Crystal	Case	Method	Remark	Molecular adsorption energy (negative if bound) [eV]
bare Ru(0001)	bis(cyclopentadienyl)ruthenium adsorbed, 1.01 nm² cell	rev-vdW-DF2//r2SCAN+rVV10	this method missed its lab check on desorption; crowded by its periodic images; the adsorbed molecule has a nearly broken bond	-2.33
amorphous SiO2 with 4.1 OH/nm²	p-toluidine adsorbed, 1.45 nm² surface unit cell	rev-vdW-DF2//r2SCAN+rVV10	not checked against measurements; one patch of a glass that a learned potential made; the slab has a lower form	-1.10
bare (110) face of tungsten	HfCl4 adsorbed on a full inhibitor layer of benzotriazole (bound by benzotriazole → C6H5N3*; 2.0 per nm²), 1.48 nm² surface unit cell	optB88-vdW//r2SCAN+rVV10	not checked against measurements	-1.38
bare (110) face of molybdenum	trichloro(cyclopentadienyl)hafnium adsorbed, 1.12 nm² surface unit cell	rev-vdW-DF2//r2SCAN+rVV10	this method missed its lab check on desorption; the adsorbed molecule has a nearly broken bond	-2.90
amorphous Al2O3 with 7.2 OH/nm²	trimethylaluminium adsorbed on a full inhibitor layer of acetic acid (bound by AcOH + OH* → C2H3O2* + H2O; 5.4 per nm²), less one molecule per cell,, 1.11 nm² surface unit cell	optB88-vdW//r2SCAN+rVV10	not checked against measurements; one patch of a glass that a learned potential made; the reference layer relaxed to a lower form; the slab has a lower form	-1.51
amorphous Si3N4 with 4.3 NH2 and 4.3 NH per nm²	tricarbonyl(2,3-dimethylbutadiene)ruthenium adsorbed on a full inhibitor layer of acetylacetone (enol) (bound by Hacac + NH2* → C5H7O2* + NH3; 3.4 per nm²), less one molecule per cell,, 1.16 nm² cell	rev-vdW-DF2//r2SCAN+rVV10	not checked against measurements; one patch of a glass that a learned potential made; the slab has a lower form	-0.71
bare Cu(111)	trichloro(propyl)silane adsorbed, 0.88 nm² cell	r2SCAN+rVV10	-	-0.75
bare TiN(100) slab	bis(ethylcyclopentadienyl)ruthenium adsorbed on a full inhibitor layer of butylamine (bound by BuNH2 → C4H10N* + ½ H2; 5.6 per nm²), 1.78 nm² surface unit cell	rev-vdW-DF2//r2SCAN+rVV10	not checked against measurements; its electronic state is in doubt	-0.42
hydroxylated m-ZrO2(-111) with 4.5 × 10¹⁴ bridging OH/cm²	tetrakis(dimethylamido)hafnium adsorbed on a full inhibitor layer of trimethoxy(propyl)silane (bound by Si(nPr)(OMe)3 + H* → SiC5H13O2* + CH4O; 2.3 per nm²), less one molecule per cell,, 1.33 nm² surface unit cell	HSE06-D3(BJ)//r2SCAN+rVV10	not checked against measurements	-2.45
amorphous Ta2O5 with 4.7 OH/nm²	acetic acid adsorbed, 1.27 nm² surface unit cell	HSE06-D3(BJ)//r2SCAN+rVV10	not checked against measurements; one patch of a glass that a learned potential made; the slab has a lower form	-1.51
amorphous HfO2 with 6.7 OH/nm²	HfI4 adsorbed on a full inhibitor layer of acetylacetone (enol) (bound by Hacac + OH* → C5H7O2* + H2O; 3.3 per nm²), less one molecule per cell,, 1.19 nm² surface unit cell	optB88-vdW//r2SCAN+rVV10	not checked against measurements; includes a rearrangement of the surface; one patch of a glass that a learned potential made	-1.31